First-principles data

[r²SCAN] InGaZnO4 in the amorphous phase, Zn atom (bonded to 4 O; 3.34 Å from the defect) at an O vacancy holding one H (charge -1; as H on metal; the missing O was bonded to 1 In, 2 Ga and 1 Zn; nearest metals Ga at 2.0 Å, Zn at 2.0 Å, Ga at 2.2 Å, In at 2.4 Å and Zn at 3.3 Å) (remark: not checked against measurements; a learned potential made the glass; it may ionize in a larger cell; metals trap two of the electrons, and in HSE06 such forms are almost never as stable as charge +1; without the cell's charged background, about 0.2 eV higher per unit of positive charge; with the core hole its sign may differ): Zn 1s binding energy shift without final-state effects, relative to the Zn average in the defect-free film = 0.37 eV, initial-state chemical shift of the Zn 1s XPS binding energy from the same atom's defect-free value = 0.26 eV
[r²SCAN] amorphous InGaZnO_x (In/Ga/Zn molar ratio 1/3/2), Zn atom (bonded to 4 O; 2.54 Å from the defect) at interstitial H (charge -1; as a hydroxyl; nearest metals Ga at 2.4 Å, Zn at 2.5 Å, Zn at 2.5 Å, Zn at 2.7 Å and Ga at 2.7 Å) (remark: not checked against measurements; a learned potential made the glass; metals trap two of the electrons, and in HSE06 such forms are almost never as stable as charge +1; includes a lasting rearrangement of the glass; without the cell's charged background, about 0.2 eV higher per unit of positive charge; with the core hole its sign may differ): Zn 1s binding energy shift without final-state effects, relative to the Zn average in the defect-free film = 0.32 eV, initial-state chemical shift of the Zn 1s XPS binding energy from the same atom's defect-free value = 0.33 eV
[r²SCAN] amorphous InGaZnO_x (In/Ga/Zn molar ratio 5/1/3), Zn atom (bonded to 4 O; 3.85 Å from the defect) at an O vacancy holding two H (charge +2; as one H on metal and a hydroxyl; the missing O was bonded to 3 In and 1 Ga; nearest metals Ga at 1.8 Å, In at 2.3 Å, In at 2.3 Å, In at 2.3 Å and In at 3.5 Å) (remark: not checked against measurements; a learned potential made the glass; without the cell's charged background, about 0.2 eV higher per unit of positive charge; with the core hole its sign may differ): Zn 1s binding energy shift without final-state effects, relative to the Zn average in the defect-free film = 0.33 eV, initial-state chemical shift of the Zn 1s XPS binding energy from the same atom's defect-free value = 0.10 eV
[r²SCAN] amorphous InGaZnO_x (In/Ga/Zn molar ratio 2/1/3), Zn atom (bonded to 4 O; to 6 O without the defect; 3.15 Å from the defect) at interstitial H (charge -1; as a hydroxyl; nearest metals In at 2.5 Å, Zn at 2.7 Å, In at 2.8 Å, In at 2.8 Å and In at 3.1 Å) (remark: not checked against measurements; a learned potential made the glass; it may ionize in a larger cell; metals trap two of the electrons, and in HSE06 such forms are almost never as stable as charge +1; includes a lasting rearrangement of the glass; without the cell's charged background, about 0.2 eV higher per unit of positive charge; with the core hole its sign may differ): Zn 1s binding energy shift without final-state effects, relative to the Zn average in the defect-free film = -0.09 eV, initial-state chemical shift of the Zn 1s XPS binding energy from the same atom's defect-free value = 0.38 eV
[r²SCAN] amorphous InGaZnO_x (In/Ga/Zn molar ratio 2/1/1), Zn atom (bonded to 4 O; to 5 O without the defect; 3.72 Å from the defect) at an O vacancy holding one H (charge +1; as H on metal; the missing O was bonded to 1 In, 1 Ga and 1 Zn; nearest metals Zn at 1.7 Å, In at 2.1 Å, Ga at 2.5 Å, Ga at 3.0 Å and Zn at 3.6 Å) (remark: not checked against measurements; a learned potential made the glass; includes a lasting rearrangement of the glass; without the cell's charged background, about 0.2 eV higher per unit of positive charge; with the core hole its sign may differ): Zn 1s binding energy shift without final-state effects, relative to the Zn average in the defect-free film = 0.00 eV, initial-state chemical shift of the Zn 1s XPS binding energy from the same atom's defect-free value = -0.02 eV
[r²SCAN] amorphous In-Zn-O with In:Zn = 1:3, Zn atom (bonded to 4 O; 3.46 Å from the defect) (the higher in shift of 2 such) at an O vacancy holding one H (charge +1; as H on metal; the missing O was bonded to 2 In and 1 Zn; nearest metals Zn at 1.8 Å, In at 2.1 Å, Zn at 2.7 Å, In at 2.7 Å and Zn at 2.9 Å) (remark: not checked against measurements; a learned potential made the glass; includes a lasting rearrangement of the glass; without the cell's charged background, about 0.2 eV higher per unit of positive charge; with the core hole its sign may differ): Zn 1s binding energy shift without final-state effects, relative to the Zn average in the defect-free film = 0.30 eV, initial-state chemical shift of the Zn 1s XPS binding energy from the same atom's defect-free value = 0.11 eV
[r²SCAN] amorphous In-Ga-Zn oxide (In:Ga:Zn = 2:1:2), Zn atom (neighbours O at 1.92, 1.94, 1.99 and 2.10 Å; nearest metal In at 3.04 Å; 2.48 Å from the defect) at interstitial H (charge +1; as a hydroxyl; nearest metals Zn at 2.5 Å, Zn at 2.6 Å, In at 2.8 Å, Zn at 2.9 Å and Zn at 3.0 Å) (remark: not checked against measurements; a learned potential made the glass; without the cell's charged background, about 0.2 eV higher per unit of positive charge; with the core hole its sign may differ): Zn 1s binding energy shift without final-state effects, relative to the Zn average in the defect-free film = 0.26 eV, initial-state chemical shift of the Zn 1s XPS binding energy from the same atom's defect-free value = 0.51 eV
[r²SCAN] amorphous Ga-Zn-O with Ga:Zn = 1:5, Zn atom (bonded to 4 O; 3.64 Å from the defect) at interstitial H (charge -1; as H on metal; nearest metals Zn at 1.6 Å, Zn at 1.7 Å, Zn at 2.2 Å, Zn at 2.8 Å and Zn at 3.2 Å) (remark: not checked against measurements; a learned potential made the glass; usually not the lowest form at this charge; includes a lasting rearrangement of the glass; without the cell's charged background, about 0.2 eV higher per unit of positive charge; with the core hole its sign may differ): Zn 1s binding energy shift without final-state effects, relative to the Zn average in the defect-free film = -0.56 eV, initial-state chemical shift of the Zn 1s XPS binding energy from the same atom's defect-free value = -0.27 eV
[r²SCAN] amorphous In-Ga-Zn oxide (In:Ga:Zn = 5:1:6), Zn atom (bonded to 3 O; to 4 O without the defect; 1.83 Å from the defect) at an O vacancy (charge 0; the missing O was bonded to 1 In and 3 Zn; nearest metals In at 1.5 Å, Zn at 1.8 Å, Zn at 1.9 Å, Zn at 2.6 Å and Zn at 3.0 Å) (remark: not checked against measurements; a learned potential made the glass; with the core hole its sign may differ): Zn 1s binding energy shift without final-state effects, relative to the Zn average in the defect-free film = 0.57 eV, initial-state chemical shift of the Zn 1s XPS binding energy from the same atom's defect-free value = 0.94 eV
[r²SCAN] amorphous InGaZnO_x (In/Ga/Zn molar ratio 1/3/6), Zn atom (bonded to 4 O; 2.45 Å from the defect) at interstitial H (charge +1; as a hydroxyl; nearest metals Zn at 2.4 Å, Zn at 2.5 Å, Zn at 2.5 Å, Zn at 2.6 Å and Ga at 2.8 Å) (remark: not checked against measurements; a learned potential made the glass; without the cell's charged background, about 0.2 eV higher per unit of positive charge; with the core hole its sign may differ): Zn 1s binding energy shift without final-state effects, relative to the Zn average in the defect-free film = 0.36 eV, initial-state chemical shift of the Zn 1s XPS binding energy from the same atom's defect-free value = 0.38 eV
[r²SCAN] amorphous InGaZnO_x (In/Ga/Zn molar ratio 1/1/2), Zn atom (bonded to 5 O; to 4 O without the defect; 2.49 Å from the defect) at interstitial H (charge +1; as a hydroxyl; nearest metals Ga at 2.4 Å, Zn at 2.5 Å, Zn at 2.6 Å, Zn at 2.8 Å and Ga at 2.9 Å) (remark: not checked against measurements; a learned potential made the glass; without the cell's charged background, about 0.2 eV higher per unit of positive charge; with the core hole its sign may differ): Zn 1s binding energy shift without final-state effects, relative to the Zn average in the defect-free film = 0.24 eV, initial-state chemical shift of the Zn 1s XPS binding energy from the same atom's defect-free value = 0.34 eV
[r²SCAN] amorphous Ga-Zn-O with Ga:Zn = 1:1, Zn atom (bonded to 3 O; to 4 O without the defect; 2.50 Å from the defect) at an O vacancy (charge 0; the missing O was bonded to 1 Ga and 3 Zn; nearest metals Ga at 1.6 Å, Zn at 1.8 Å, Zn at 2.5 Å, Zn at 2.7 Å and Ga at 3.6 Å) (remark: not checked against measurements; a learned potential made the glass; with the core hole its sign may differ): Zn 1s binding energy shift without final-state effects, relative to the Zn average in the defect-free film = 0.61 eV, initial-state chemical shift of the Zn 1s XPS binding energy from the same atom's defect-free value = 0.59 eV